crystal; system; functional; remark; result
the reaction C2H4* → CH2CH* + H* on Si-terminated tetragonal WSi2(112); -; r2SCAN+rVV10//rev-vdW-DF2; not checked against measurements; surface reaction energy ΔE, each adsorbate in its own cell 0.11 eV
gas-phase reaction SnF4(py) → SnF4 + pyridine; py: pyridine; a collision-limit estimate on ωB97M(2)//PBE0-D3(BJ); not checked against measurements; "log₁₀ of the upper-bound high-pressure-limit rate coefficient in s⁻¹ at 200 °C 4.0; log₁₀ of the upper-bound high-pressure-limit rate coefficient in s⁻¹ at 300 °C 6.5; log₁₀ of the upper-bound high-pressure-limit rate coefficient in s⁻¹ at 400 °C 8.2"
amorphous InGaZnO4 with 6.9 OH per nm²; Si atom (bonded to 3 C, and to O of the surface) of intact adsorbed SiMe3Cl, coverage 0.86 per nm²; r2SCAN ΔSCF on r2SCAN+rVV10 geometries; "its lab check passed, but had no case like this; one small patch, and a learned potential made the glass; the surface is metastable, as it has a lower form; partly dissociated, with a bond stretched by over 18%; at best metastable, as a reacted form is lower"; silicon 2p3/2 ionisation energy referred to the adsorbate-free surface's vacuum level after calibration against a single measured line 105.78 eV
gaseous MoF4I; -; ωB97M-V//ωB97X-D3(BJ); -; ground-state spin multiplicity (2S+1) 2
Ga-O bond cleavage by HCl in aqueous solution in Ga(OH)2(H2O)-OSn(OH)3 (a cluster model for In, Ga, Zn or Sn oxides such as IGZO or ITO); route starting with metal binding of the new group, in 1 M pre-associated etchant with 3 extra explicit solvent waters; ωB97M-V/SMD//B3LYP-D4; "this method missed its lab check; includes the metal's uptake of water; the metal may hold too few waters; forms with a further bridge, which can be much lower, were left out"; "reactant complex (RC) electronic energy relative to infinitely separated reactants -172.7 kJ mol⁻¹; ΔE_elec of TS1 (Ga–Cl formation, H transfer) vs. separated reactants -145.0 kJ mol⁻¹; electronic energy ΔE of the intact-bond intermediate with a new non-aqua ligand on the metal, measured from the isolated reactants -182.5 kJ mol⁻¹; ΔE_elec of the product complex vs. separated reactants -166.3 kJ mol⁻¹"
reaction MoI4* + SiH3* → MoI3* + SiH3I* on Si-terminated hexagonal MoSi2(10-11); -; RPBE//rev-vdW-DF2; "this method puts whole depositions too far uphill; the surface itself rearranges"; surface reaction energy ΔE, each adsorbate in its own cell 0.23 eV
transition state of the second step of aqueous silicon–nitrogen bond cleavage by OH⁻ in the silicon nitride model compound Si(NH2)F2–NHSiH3; "3 further explicit waters, etchant at 1 mol/L, associative path; at this point: H transfer"; ωB97M-V/SMD//B3LYP-D4; -; "WBI of the Si–N bond to the leaving group 0.49; intrinsic atomic orbital partial charge on the central silicon atom 1.88 e; IAO charge on the leaving N -1.04 e"
pristine Mo(110); one impact of a neutral 25 eV F atom, normal incidence, impact parameters 0.87 Å to top-layer Mo and 0.84 Å to Mo at depth 2.1 Å, slab at 0 K, depth measured from the topmost host atom, positive inward; r2SCAN molecular dynamics; one trajectory, not a mean; "nearest-neighbor distance of the projectile at t = 21.7 fs 1.62 Å; nearest-neighbor distance of the projectile at t = 27.5 fs 1.48 Å; nearest-neighbor distance of the projectile at t = 33.2 fs 1.94 Å; nearest-neighbor distance of the projectile at t = 38.4 fs 2.35 Å; nearest-neighbor distance of the projectile at t = 48.9 fs 2.66 Å; nearest-neighbor distance of the projectile at t = 54.3 fs 2.94 Å"